Relaxed structures from a DFT study of an N vacancy near the interface of Si3N4 on the polar faces of Al0.25Ga0.75N

They can include metastable forms and reference structures, such as a clean host or a free molecule. Learned potentials proposed many of the starting structures, and made any amorphous part.

A periodic cell (Al20Ga55H21N145Si50, charge -1), relaxed in r2SCAN:
291
Lattice="11.4786 0 0 -0.4415 11.4701 0 -0.3003 -0.2072 23.7841" pbc="T T T"
H 7.221 10.337 0.028
N 10.206 1.191 0.497
N 0.04 6.604 0.551
N 9.175 4.39 0.687
N 6.998 1.972 0.788
N 3.844 2.704 0.82
N 0.756 3.502 0.84
N 6.091 5.022 0.763
N 2.125 8.888 0.83
N 10.563 9.669 0.813
N 4.312 11.076 0.781
N 1.639 0.408 0.947
N 3.102 5.798 0.943
N 8.303 7.361 0.914
N 5.243 8.037 0.9
N 7.465 10.418 1.006
Ga 8.75 2.485 1.241
Ga 10.139 7.844 1.32
Al 9.249 10.959 1.303
Ga 6.536 0.276 1.43
Ga 3.365 0.89 1.422
Al 0.408 1.667 1.359
Ga 5.692 3.184 1.384
Ga 2.586 4.083 1.437
Ga 10.954 4.853 1.396
Ga 7.836 5.562 1.434
Al 4.766 6.263 1.436
Ga 1.789 7.038 1.363
Al 0.839 10.178 1.4
Ga 6.987 8.626 1.53
Ga 3.901 9.326 1.482
N 9.225 10.932 3.224
N 0.357 1.75 3.271
N 8.789 2.512 3.252
N 5.661 3.321 3.347
N 10.963 4.839 3.308
N 10.1 7.838 3.283
N 0.858 10.07 3.312
N 6.525 0.206 3.374
N 3.49 0.953 3.373
N 2.575 4.053 3.39
N 7.823 5.544 3.359
N 4.823 6.328 3.36
N 1.732 7.109 3.362
N 6.944 8.611 3.44
N 3.893 9.318 3.409
Ga 1.684 0.44 3.905
Ga 10.095 1.237 3.933
Ga 6.995 2.015 3.923
Ga 9.199 4.285 3.943
Al 3.039 5.827 3.907
Ga 10.543 9.645 3.917
Ga 3.901 2.753 3.974
Ga 0.805 3.515 3.955
Al 6.085 5.057 3.961
Ga -0.036 6.606 3.98
Ga 8.328 7.34 3.964
Al 5.213 8.077 4
Al 2.133 8.852 3.983
Ga 7.454 10.431 3.959
Ga 4.34 11.142 4.023
N 6.1 5.05 5.846
N 2.992 5.849 5.835
N 1.687 0.462 5.877
N 10.091 1.23 5.884
N 6.981 1.964 5.893
N 3.889 2.757 5.917
N 0.769 3.549 5.908
N 9.245 4.307 5.892
N -0.038 6.563 5.932
N 8.328 7.364 5.899
N 5.185 8.134 5.878
N 2.157 8.855 5.884
N 10.529 9.654 5.868
N 7.418 10.458 5.91
N 4.363 11.132 5.973
Al 6.543 0.218 6.517
Ga 3.446 0.969 6.546
Ga 0.38 1.743 6.545
Ga 8.757 2.505 6.5
Ga 5.663 3.268 6.522
Ga 2.562 4.058 6.51
Al 10.975 4.806 6.511
Ga 7.865 5.564 6.49
Ga 4.766 6.325 6.506
Al 1.714 7.099 6.481
Ga 10.103 7.878 6.522
Ga 6.97 8.646 6.493
Al 3.886 9.368 6.509
Ga 0.824 10.148 6.536
Ga 9.206 10.919 6.532
N 6.532 0.226 8.418
N 8.752 2.516 8.437
N 10.98 4.799 8.403
N 7.814 5.568 8.424
N 1.713 7.105 8.37
N 6.934 8.633 8.434
N 3.911 9.335 8.395
N 3.411 1.014 8.503
N 0.409 1.713 8.511
N 5.622 3.302 8.477
N 2.599 4.021 8.467
N 4.816 6.329 8.461
N 10.089 7.922 8.461
N 0.833 10.2 8.504
N 9.206 10.924 8.48
Ga 9.187 4.327 9.02
Al 6.094 5.052 9.048
Ga -0.058 6.613 9.012
Ga 8.3 7.372 9.019
Al 5.212 8.101 9.023
Ga 4.298 11.144 9.037
Ga 10.08 1.247 9.095
Ga 6.974 2.014 9.07
Al 3.886 2.771 9.082
Ga 0.831 3.53 9.123
Ga 3.013 5.827 9.083
Ga 2.141 8.87 9.101
Ga 7.423 10.412 9.072
Al 1.706 0.462 9.151
Ga 10.549 9.701 9.187
N 9.175 4.337 10.939
N 6.108 5.035 10.941
N -0.05 6.657 10.927
N 8.319 7.401 10.928
N 5.197 8.106 10.905
N 10.059 1.315 11.033
N 7.032 2.009 11.032
N 3.886 2.787 10.971
N 2.954 5.862 11.026
N 7.428 10.417 11.026
N 4.25 11.066 10.966
N 1.669 0.465 11.065
N 0.804 3.514 11.119
N 2.161 8.825 11.062
N 10.542 9.766 11.201
Ga 6.461 0.185 11.531
Ga 10.948 4.884 11.523
Al 0.343 1.721 11.638
Al 8.779 2.6 11.562
Ga 5.653 3.255 11.599
Ga 7.842 5.641 11.594
Ga 4.767 6.306 11.582
Al 1.638 7.084 11.641
Ga 10.072 7.917 11.614
Ga 6.958 8.613 11.586
Al 3.914 9.292 11.585
Ga 3.46 0.985 11.673
Ga 2.593 4.077 11.774
Ga 9.122 11.048 11.751
Ga 0.924 10.134 11.871
H 3.681 1.146 13.231
H 0.237 1.511 13.212
N 6.116 0.037 13.348
N 8.966 2.971 13.361
N 10.768 5.222 13.444
N 8.047 5.785 13.512
N 4.974 6.163 13.488
N 1.335 7.155 13.486
N 9.946 7.834 13.507
N 6.934 8.297 13.477
N 4.019 8.739 13.514
N 2.938 4.303 13.643
N 5.562 3.188 13.66
N 9.044 0.035 13.764
N 1.52 9.828 13.803
H 6.532 3.439 13.889
H -0.042 4.553 13.867
Si 9.135 4.585 13.934
H 4.175 9.673 13.927
Si 8.35 7.437 14.041
Si -0.249 6.857 14.112
Si 5.424 7.685 14.097
Si 4.542 4.679 14.207
Si 2.343 8.329 14.248
Si 5.601 1.384 14.338
H 0.429 2.65 14.279
H 9.315 10.99 14.328
Si 6.965 11.239 14.432
Si 8.844 1.755 14.546
N 0.532 3.399 14.976
N 7.247 1.446 15.06
Si 2.152 3.911 15.102
Si 0.879 10.557 15.146
N 1.483 0.769 15.386
N 4.588 0.506 15.542
N 9.197 4.314 15.595
N 10.656 10.601 15.585
N 3.32 2.753 15.691
N 8.413 7.889 15.75
N 10.091 1.826 15.763
N 5.576 7.814 15.825
N 6.611 10.287 15.755
N 4.728 4.793 15.937
N -0.403 6.8 15.872
N 2.755 8.004 15.879
Si 10.611 3.447 16.022
Si 2.994 1.183 16.082
Si -0.133 0.772 16.163
H 9.025 5.089 16.221
N 1.949 5.243 16.249
Si 6.987 8.697 16.321
Si 5.1 10.879 16.614
Si 4.542 3.281 16.822
Si 9.782 7.602 16.769
Si 4.204 7.97 16.845
N 1.298 9.966 16.797
H 6.455 2.026 16.899
Si 3.457 5.331 17.049
Si 0.496 5.741 17.005
Si -0.358 10.178 17.206
N 5.696 2.274 17.541
N 11.066 4.195 17.464
Si 2.404 8.947 17.531
H 6.811 6.066 17.695
N 2.652 1.303 17.764
N -0.151 0.3 17.892
N 9.397 6.425 17.942
N 10.324 8.893 17.859
N 3.503 3.943 18.044
N 4.057 6.608 17.954
N 7.078 8.88 18.023
H 2.199 0.51 18.192
N 7.384 0.423 18.303
N 0.626 6.719 18.452
H 8.753 2.02 18.62
Si 7.928 5.984 18.652
Si 2.674 2.679 18.783
Si 7.485 10.438 18.84
Si 10.064 3.85 18.918
Si 6.103 1.243 18.998
N 9.674 2.184 19.041
N 8.355 4.421 19.204
Si 10.574 6.482 19.216
Si 10.387 0.657 19.333
N 2.014 8.796 19.305
Si 6.524 8.155 19.546
N 9.092 10.604 19.508
Si 10.19 9.26 19.591
Si 4.271 6.272 19.666
N 5.054 -0.082 19.787
N 1.278 2.981 19.803
N 10.937 4.953 19.932
Si 1.588 7.215 19.877
N 3.757 2.309 20.034
N 5.423 4.918 20.031
N 7.512 6.88 20.09
N 4.903 7.947 20.076
N 6.369 2.504 20.23
N 2.566 5.815 20.162
N 9.946 7.719 20.206
N 6.692 9.741 20.22
Si 7.102 4.047 20.299
N 2.185 0.282 20.365
Si 1.127 4.604 20.467
Si 1.734 10.033 20.523
Si 3.831 0.726 20.62
Si 4.878 3.375 20.594
N 0.002 9.842 20.632
Si 4.837 9.746 20.668
Si 1.168 1.564 20.913
N 11.033 0.914 21.049
H -0.374 10.678 21.095
Si 8.711 7.345 21.331
N 0.724 7.323 21.492
H 0.215 8.211 21.462
N 3.188 9.862 21.563
Si 7.307 10.061 21.807
N 7.349 4.319 22.041
N 8.403 0.252 22.052
N 0.771 4.788 22.186
N 9.549 5.992 22.23
N 8.241 8.704 22.218
N 4.115 0.93 22.317
N 4.513 3.652 22.267
N 5.573 10.133 22.297
H 7.598 0.792 22.39
Si 9.835 1.235 22.386
N 1.691 2.276 22.4
N 10.108 3.011 22.395
H 5.48 6.146 22.401
Si -0.166 6.198 22.516
Si 8.957 4.379 22.692
Si 5.765 4.749 22.787
Si 4.086 10.823 22.813
Si 3.447 2.399 22.874
Si 0.378 3.314 22.897
H 1.901 8.657 23.592
H 10.203 9.432 23.572
H 7.952 7.331 23.687
H 4.973 7.893 23.663

A periodic cell (Al20Ga55H21N145Si50, charge -3), relaxed in r2SCAN:
291
Lattice="11.4786 0 0 -0.4415 11.4701 0 -0.3003 -0.2072 23.7841" pbc="T T T"
H 7.187 10.366 0.032
N 10.205 1.205 0.518
N 0.024 6.617 0.574
N 9.17 4.404 0.698
N 6.998 1.993 0.811
N 3.842 2.737 0.838
N 6.087 5.048 0.774
N 2.117 8.905 0.821
N 10.557 9.684 0.815
N 4.314 11.092 0.776
N 0.742 3.52 0.868
N 8.295 7.378 0.916
N 5.234 8.053 0.898
N 1.636 0.428 0.973
N 3.093 5.816 0.968
N 7.46 10.436 1.008
Ga 8.758 2.495 1.235
Ga 10.13 7.859 1.318
Al 9.242 10.977 1.298
Ga 6.529 0.292 1.425
Ga 3.372 0.91 1.402
Al 0.399 1.683 1.367
Ga 5.689 3.208 1.379
Ga 2.573 4.097 1.442
Ga 10.942 4.871 1.406
Ga 7.832 5.579 1.432
Al 4.761 6.28 1.436
Ga 1.775 7.057 1.357
Al 0.833 10.194 1.393
Ga 6.98 8.645 1.52
Ga 3.894 9.348 1.465
N 9.217 10.942 3.224
N 0.348 1.761 3.281
N 8.784 2.522 3.258
N 5.655 3.334 3.35
N 10.953 4.851 3.32
N 10.089 7.849 3.284
N 0.849 10.078 3.309
N 6.519 0.217 3.374
N 3.487 0.965 3.367
N 2.566 4.063 3.397
N 7.816 5.556 3.361
N 4.817 6.341 3.362
N 1.722 7.122 3.362
N 6.936 8.622 3.435
N 3.884 9.329 3.401
Ga 1.68 0.451 3.89
Ga 10.086 1.245 3.934
Ga 6.989 2.027 3.916
Ga 9.189 4.294 3.944
Al 3.031 5.838 3.898
Ga 10.535 9.655 3.913
Ga 3.896 2.764 3.969
Ga 0.796 3.526 3.957
Al 6.079 5.067 3.959
Ga -0.046 6.618 3.979
Ga 8.318 7.351 3.959
Al 5.204 8.09 3.992
Al 2.126 8.862 3.977
Ga 7.446 10.441 3.952
Ga 4.332 11.153 4.014
N 6.092 5.054 5.842
N 2.982 5.853 5.827
N 1.679 0.467 5.867
N 10.081 1.233 5.885
N 6.972 1.969 5.89
N 3.881 2.762 5.912
N 0.76 3.553 5.908
N 9.233 4.311 5.893
N -0.05 6.567 5.93
N 8.317 7.368 5.894
N 5.177 8.139 5.87
N 2.148 8.86 5.876
N 10.518 9.659 5.862
N 7.409 10.463 5.904
N 4.355 11.138 5.965
Al 6.535 0.222 6.514
Ga 3.437 0.974 6.54
Ga 0.371 1.745 6.542
Ga 8.746 2.508 6.501
Ga 5.654 3.272 6.521
Ga 2.554 4.062 6.508
Al 10.964 4.808 6.508
Ga 7.855 5.569 6.491
Ga 4.756 6.329 6.498
Al 1.704 7.102 6.474
Ga 10.09 7.884 6.52
Ga 6.962 8.652 6.489
Al 3.878 9.374 6.501
Ga 0.812 10.154 6.528
Ga 9.196 10.921 6.535
N 6.527 0.225 8.411
N 8.741 2.513 8.435
N 10.966 4.791 8.394
N 7.801 5.566 8.422
N 4.806 6.324 8.446
N 1.7 7.099 8.357
N 6.926 8.633 8.423
N 3.904 9.336 8.379
N 3.401 1.014 8.492
N 0.398 1.711 8.503
N 5.611 3.301 8.473
N 2.589 4.018 8.462
N 10.071 7.922 8.453
N 0.818 10.199 8.487
N 9.194 10.918 8.478
Ga 9.174 4.324 9.024
Ga -0.077 6.607 8.998
Ga 8.285 7.371 9.03
Al 5.204 8.097 9.009
Ga 4.292 11.146 9.032
Al 1.695 0.457 9.145
Ga 10.069 1.241 9.097
Ga 6.963 2.013 9.075
Al 3.876 2.769 9.088
Ga 0.821 3.527 9.127
Al 6.081 5.051 9.053
Ga 3.005 5.825 9.081
Ga 2.129 8.869 9.084
Ga 7.412 10.407 9.082
Ga 10.54 9.697 9.197
N 9.16 4.325 10.936
N 6.092 5.029 10.939
N -0.085 6.64 10.899
N 8.296 7.391 10.932
N 5.192 8.094 10.873
N 1.655 0.453 11.042
N 10.05 1.299 11.026
N 7.021 2.007 11.028
N 3.876 2.783 10.971
N 2.942 5.857 11.014
N 2.15 8.816 11.021
N 7.416 10.405 11.031
N 4.246 11.069 10.951
N 0.792 3.504 11.116
N 10.533 9.751 11.198
Ga 6.452 0.181 11.54
Ga 10.933 4.874 11.53
Al 0.337 1.703 11.635
Al 8.773 2.586 11.564
Ga 5.639 3.253 11.618
Ga 7.824 5.63 11.61
Ga 4.757 6.313 11.598
Al 1.605 7.078 11.599
Ga 10.052 7.904 11.627
Ga 6.931 8.598 11.616
Al 3.908 9.285 11.551
Ga 3.44 0.973 11.678
Ga 2.583 4.077 11.789
Ga 9.115 11.03 11.768
Ga 0.927 10.121 11.89
H 3.601 1.115 13.226
H 0.243 1.468 13.203
N 6.136 0.071 13.354
N 8.991 2.939 13.353
N 10.75 5.2 13.443
N 1.262 7.157 13.403
N 4.032 8.771 13.411
N 8.027 5.744 13.523
N 4.973 6.172 13.488
N 9.898 7.806 13.508
N 6.895 8.274 13.495
N 2.922 4.307 13.648
N 5.562 3.201 13.671
N 9.062 0.003 13.766
N 1.551 9.808 13.754
H 6.525 3.481 13.895
H -0.056 4.535 13.871
Si 9.131 4.553 13.941
H 4.129 9.694 13.858
Si -0.275 6.847 14.107
Si 8.301 7.411 14.062
Si 4.518 4.708 14.225
Si 5.346 7.711 14.151
Si 2.357 8.264 14.173
H 0.427 2.605 14.281
H 9.334 10.954 14.329
Si 5.651 1.411 14.37
Si 6.977 11.233 14.446
Si 8.885 1.729 14.552
N 0.523 3.367 14.961
N 7.288 1.45 15.071
Si 2.135 3.896 15.114
Si 0.969 10.471 15.169
N 1.544 0.708 15.395
N 4.626 0.545 15.548
N 9.194 4.247 15.595
N 2.875 7.679 15.595
N 10.722 10.538 15.559
N 3.314 2.761 15.7
N 10.136 1.763 15.758
N 8.36 7.857 15.762
N 6.629 10.312 15.784
N 4.706 4.813 15.947
N -0.444 6.761 15.859
N 5.493 7.896 15.874
Si 10.622 3.394 16.034
Si 3.021 1.187 16.102
Si -0.081 0.693 16.156
H 9.012 5.009 16.236
N 1.898 5.183 16.268
Si 6.938 8.7 16.345
N 1.368 9.768 16.746
Si 5.127 10.948 16.656
Si 4.524 3.307 16.848
Si 9.752 7.579 16.759
Si 3.959 8.01 16.8
H 6.492 2.109 16.927
Si 3.415 5.372 17.039
Si 0.469 5.73 17.013
Si -0.255 10.084 17.174
N 11.042 4.167 17.47
N 5.72 2.329 17.56
H 6.783 6.072 17.722
N 2.726 1.311 17.79
N 10.311 8.86 17.814
N -0.092 0.231 17.87
N 9.377 6.406 17.944
N 3.965 6.653 17.962
N 7.091 8.906 18.039
Si 2.621 9.528 18.018
N 3.486 3.97 18.053
H 2.557 0.426 18.276
N 7.439 0.474 18.34
N 0.591 6.654 18.478
H 8.784 1.939 18.637
Si 7.917 5.976 18.659
Si 2.681 2.687 18.808
Si 7.515 10.464 18.847
Si 10.061 3.817 18.925
Si 6.143 1.29 19.025
N 9.715 2.143 19.031
N 8.347 4.409 19.21
Si 10.551 6.449 19.226
Si 10.456 0.618 19.311
N 2.173 8.555 19.446
Si 6.537 8.169 19.548
Si 10.225 9.242 19.521
N 9.123 10.59 19.504
Si 4.24 6.311 19.648
N 5.148 0.026 19.848
N 1.262 2.97 19.817
Si 1.573 7.097 19.907
N 10.9 4.918 19.965
N 5.42 4.965 20.042
N 3.754 2.357 20.079
N 7.526 6.888 20.099
N 4.931 7.965 20.086
N 2.549 5.712 20.202
N 9.963 7.724 20.206
N 6.722 9.758 20.232
Si 1.88 10.093 20.218
N 6.371 2.554 20.259
Si 7.094 4.087 20.311
N 0.118 9.868 20.376
N 2.217 0.359 20.476
Si 1.116 4.576 20.483
Si 4.873 3.427 20.604
Si 3.863 0.762 20.672
Si 4.885 9.808 20.668
H -0.249 10.654 20.918
Si 1.182 1.583 20.953
N 11.054 0.908 21.074
Si 8.725 7.365 21.324
H 0.294 8.238 21.448
N 0.718 7.31 21.531
N 3.277 9.977 21.486
Si 7.339 10.073 21.815
N 8.428 0.264 22.058
N 7.346 4.353 22.06
N 0.743 4.801 22.21
N 8.267 8.713 22.238
N 4.512 3.708 22.287
N 9.537 6.009 22.253
N 5.63 10.168 22.331
H 7.612 0.807 22.359
N 4.168 0.996 22.37
Si 9.855 1.241 22.363
N 1.694 2.322 22.441
N 10.1 3.017 22.417
H 5.498 6.197 22.426
Si -0.185 6.213 22.524
Si 8.954 4.395 22.696
Si 5.767 4.791 22.79
Si 4.123 10.865 22.79
Si 3.452 2.447 22.882
Si 0.369 3.333 22.92
H 1.884 8.674 23.582
H 10.183 9.442 23.574
H 7.954 7.352 23.686
H 4.968 7.908 23.661

A periodic cell (Al20Ga55H21N145Si50, charge +1), relaxed in r2SCAN:
291
Lattice="11.4786 0 0 -0.4415 11.4701 0 -0.3003 -0.2072 23.7841" pbc="T T T"
H 7.24 10.322 0.034
N 10.204 1.189 0.486
N 0.044 6.607 0.542
N 9.175 4.393 0.684
N 6.995 1.971 0.782
N 3.84 2.704 0.83
N 0.758 3.505 0.835
N 6.09 5.018 0.765
N 2.127 8.889 0.84
N 10.566 9.67 0.819
N 4.309 11.074 0.793
N 1.641 0.409 0.942
N 3.104 5.797 0.938
N 8.306 7.362 0.919
N 5.246 8.036 0.911
N 7.469 10.417 1.013
Ga 8.745 2.489 1.249
Ga 10.143 7.846 1.329
Al 9.254 10.958 1.314
Ga 6.541 0.275 1.441
Ga 3.36 0.889 1.444
Al 0.41 1.668 1.361
Ga 5.693 3.181 1.399
Ga 10.956 4.855 1.401
Ga 7.838 5.564 1.443
Al 4.764 6.264 1.448
Ga 1.793 7.039 1.372
Al 0.842 10.181 1.411
Ga 2.585 4.089 1.451
Ga 6.99 8.624 1.545
Ga 3.902 9.321 1.5
N 9.23 10.936 3.232
N 0.361 1.754 3.273
N 8.791 2.515 3.255
N 10.967 4.842 3.312
N 10.105 7.84 3.29
N 0.863 10.076 3.322
N 6.529 0.209 3.382
N 3.491 0.957 3.387
N 5.663 3.323 3.356
N 2.577 4.057 3.401
N 7.826 5.547 3.366
N 4.824 6.329 3.37
N 1.736 7.111 3.37
N 3.897 9.32 3.423
N 6.95 8.612 3.453
Ga 1.684 0.445 3.919
Ga 10.1 1.243 3.938
Ga 6.999 2.019 3.932
Ga 9.203 4.289 3.95
Al 3.042 5.83 3.922
Ga 10.55 9.647 3.925
Ga 3.903 2.757 3.986
Ga 0.807 3.518 3.965
Al 6.089 5.06 3.972
Ga -0.032 6.607 3.989
Ga 8.335 7.341 3.973
Al 5.217 8.079 4.012
Al 2.136 8.855 3.994
Ga 7.459 10.433 3.967
Ga 4.342 11.144 4.032
N 2.997 5.854 5.85
N 1.692 0.469 5.893
N 10.1 1.24 5.891
N 6.988 1.971 5.903
N 3.894 2.763 5.93
N 0.773 3.554 5.923
N 9.251 4.312 5.901
N 6.107 5.056 5.859
N -0.033 6.565 5.945
N 8.336 7.367 5.912
N 5.191 8.138 5.892
N 2.162 8.859 5.898
N 10.538 9.657 5.879
N 7.425 10.463 5.921
N 4.366 11.137 5.986
Al 6.547 0.225 6.515
Ga 8.764 2.512 6.505
Ga 5.668 3.274 6.527
Ga 2.566 4.064 6.519
Al 10.979 4.81 6.524
Ga 7.874 5.568 6.499
Ga 4.772 6.33 6.513
Al 1.717 7.103 6.49
Ga 10.111 7.882 6.528
Ga 6.977 8.649 6.495
Al 3.891 9.372 6.516
Ga 0.832 10.155 6.543
Ga 9.218 10.928 6.528
Ga 3.451 0.976 6.554
Ga 0.387 1.749 6.557
N 6.537 0.234 8.419
N 8.758 2.524 8.448
N 10.981 4.803 8.425
N 7.825 5.575 8.443
N 1.717 7.109 8.385
N 6.944 8.638 8.447
N 3.918 9.341 8.411
N 3.421 1.021 8.522
N 0.422 1.72 8.536
N 5.627 3.312 8.489
N 2.606 4.03 8.484
N 4.823 6.338 8.477
N 10.098 7.927 8.476
N 0.848 10.212 8.522
N 9.225 10.939 8.481
Ga 9.19 4.327 9.04
Ga -0.051 6.615 9.022
Ga 8.312 7.378 9.018
Al 5.219 8.109 9.021
Ga 7.441 10.429 9.034
Ga 4.308 11.15 9.029
Ga 10.088 1.263 9.102
Ga 6.98 2.023 9.062
Al 3.894 2.781 9.087
Ga 0.839 3.539 9.135
Al 6.101 5.061 9.05
Ga 3.021 5.835 9.087
Ga 2.146 8.873 9.104
Al 1.719 0.473 9.167
Ga 10.562 9.709 9.177
N -0.046 6.657 10.947
N 5.215 8.123 10.927
N 10.07 1.337 11.05
N 7.028 2.008 11.027
N 3.895 2.796 10.991
N 9.166 4.335 10.976
N 6.115 5.05 10.95
N 2.97 5.875 11.04
N 8.328 7.416 10.952
N 7.46 10.439 10.99
N 4.27 11.07 10.977
N 1.705 0.48 11.116
N 0.814 3.528 11.143
N 2.17 8.824 11.074
N 10.565 9.775 11.197
Ga 6.488 0.194 11.496
Ga 10.943 4.883 11.537
Ga 6.981 8.653 11.497
Ga 3.51 0.998 11.646
Al 8.761 2.595 11.593
Ga 5.669 3.268 11.605
Ga 7.843 5.655 11.594
Ga 4.779 6.317 11.578
Ga 10.096 7.931 11.612
Al 3.912 9.302 11.585
Al 0.354 1.738 11.655
Al 1.645 7.083 11.652
Ga 9.159 11.059 11.723
Ga 2.603 4.093 11.781
Ga 0.937 10.134 11.873
H 4.024 1.152 13.25
H 0.212 1.52 13.228
N 6.249 -0.062 13.341
N 8.797 2.929 13.422
N 10.7 5.205 13.457
N 8.013 5.877 13.535
N 5.04 6.218 13.501
N 1.34 7.124 13.51
N 9.98 7.868 13.517
N 6.981 8.629 13.539
N 4.002 8.761 13.536
N 5.595 3.184 13.634
N 8.995 -0.095 13.73
N 2.977 4.335 13.651
N 1.528 9.808 13.809
H 6.567 3.39 13.888
H -0.113 4.532 13.879
Si 9.04 4.582 13.957
H 4.111 9.692 13.971
Si -0.253 6.835 14.119
Si 8.406 7.5 14.072
Si 5.392 7.753 14.115
Si 7.017 10.485 14.106
Si 4.595 4.686 14.194
Si 5.586 1.266 14.273
H 0.42 2.647 14.252
Si 2.323 8.311 14.277
H 9.324 10.957 14.299
Si 8.715 1.626 14.571
N 0.525 3.383 14.967
Si 2.154 3.902 15.088
Si 0.887 10.555 15.138
N 7.133 1.521 15.257
N 1.536 0.757 15.371
N 9.158 4.324 15.618
N 10.668 10.614 15.566
N 4.743 0.509 15.657
N 10.056 1.791 15.712
N 3.323 2.715 15.651
N 5.598 7.913 15.814
N 8.419 7.921 15.766
N 6.82 10.38 15.799
N 4.756 4.783 15.932
N -0.404 6.789 15.873
N 2.767 8.011 15.924
Si 10.571 3.424 15.989
Si -0.114 0.788 16.123
Si 3.075 1.129 16.074
H 9.074 5.125 16.232
N 1.959 5.226 16.251
Si 7.009 8.757 16.366
Si 6.478 0.449 16.472
Si 4.52 3.259 16.753
Si 9.796 7.606 16.773
N 1.294 9.971 16.787
Si 4.242 7.976 16.853
Si 3.47 5.327 17.046
Si 0.493 5.72 16.999
Si -0.357 10.2 17.193
N 11.051 4.173 17.435
N 5.715 2.195 17.486
H 6.58 2.746 17.505
Si 2.429 8.99 17.509
H 6.803 6.078 17.684
N 2.727 1.276 17.753
N 10.313 8.913 17.84
N -0.137 0.329 17.868
N 9.392 6.43 17.941
N 4.069 6.617 17.949
N 3.534 3.92 18.015
N 7.11 0.296 18.129
N 7.059 8.843 18.052
H 2.312 0.472 18.2
N 0.615 6.711 18.44
Si 7.92 5.992 18.641
H 8.677 2.091 18.727
Si 2.705 2.658 18.767
Si 7.437 10.387 18.805
Si 10.051 3.86 18.883
N 9.647 2.19 19.003
Si 5.94 1.226 19.082
N 8.332 4.413 19.169
Si 10.569 6.482 19.22
Si 10.39 0.678 19.299
N 2.035 8.793 19.27
N 9.033 10.651 19.426
Si 6.511 8.141 19.588
Si 10.146 9.274 19.557
Si 4.267 6.256 19.672
N 5.005 -0.121 19.792
N 1.326 2.978 19.794
Si 1.585 7.212 19.847
N 10.93 4.938 19.911
N 3.839 2.249 19.973
N 5.423 4.892 20.012
N 2.566 5.811 20.134
N 7.502 6.863 20.096
N 4.892 7.928 20.103
N 6.402 2.49 20.206
N 9.921 7.733 20.187
N 6.663 9.764 20.212
Si 7.107 4.06 20.304
N 2.159 0.28 20.353
Si 1.126 4.6 20.455
Si 1.707 10.026 20.492
Si 4.885 3.359 20.605
N -0.03 9.86 20.564
Si 3.793 0.688 20.654
Si 4.796 9.706 20.695
Si 1.151 1.567 20.905
N 11.012 0.921 21.017
H -0.392 10.695 21.044
Si 8.708 7.346 21.334
H 0.189 8.2 21.42
N 0.712 7.323 21.452
N 3.156 9.869 21.553
Si 7.283 10.074 21.811
N 8.381 0.266 22.038
N 7.347 4.314 22.036
N 0.772 4.789 22.169
N 9.55 5.995 22.218
N 8.222 8.717 22.191
N 4.099 0.923 22.325
N 4.509 3.633 22.259
N 5.543 10.121 22.292
H 7.59 0.796 22.427
Si 9.822 1.239 22.392
N 1.685 2.273 22.388
N 10.107 3.013 22.386
H 5.465 6.127 22.386
Si -0.161 6.201 22.513
Si 8.959 4.38 22.696
Si 5.76 4.74 22.8
Si 4.065 10.816 22.837
Si 3.433 2.393 22.894
Si 0.377 3.319 22.897
H 1.904 8.66 23.603
H 10.217 9.44 23.579
H 7.948 7.321 23.692
H 4.975 7.891 23.675
